Calculated properties

Compound & Space group & System & Functional & Result \\
\hline
orthorhombic Zr$_2$N$_2$ClBr & Pmm2, #25 & (001)-plane biaxial strain: +1.6%, cell clamped out of plane & PBE+D3(BJ) & energy relative to the unstrained cell 6.495 meV/atom; mean in-plane stress, positive in tension 3.234 GPa \\
tetragonal Al$_2$Mo & P4/mmm, #123 & - & PET-OMat-S (machine-learned potential) & formation energy -0.07 eV/atom \\
cubic Li$_6$MnCl$_8$ & Fm$\bar{3}$m, #225 & - & DFT (r2SCAN) & largest spin moment on one atom 4.517 μB \\
tetragonal Pb$_3$ZrTi$_2$O$_9$ & P4mm, #99 & uniaxially strained by -0.5% along [001] & PW91 & hole mass (harmonic mean over directions) 0.494 m_e \\